Within LDA, a neutral Ar interstitial in ZrVI6 (space group P-31m) (24-atom cell) (remark: not the ground state; doubtful: the moment doesn't fit the electron count, so bands are partly filled on this k-mesh) is found to have a net spin magnetization integrated over the cell of 8.037 Bohr magnetons and a maximum atom-resolved spin moment of 2.177 Bohr magnetons.